Calculated properties

[r²SCAN] MgPbF6 [R-3]: crystal density = 6.180 g/cm3, mean nearest-neighbour distance = 2.123 angstrom, cell length a = 6.654 angstrom, length of lattice vector c = 7.263 angstrom, avg. NN distance at the Mg site (12 neighbors) = 2.567 angstrom